Calculated properties

With HSE06, we obtain for Cu3SbTe4 (I-42m, #121) a computed band-gap energy of 0.00 eV.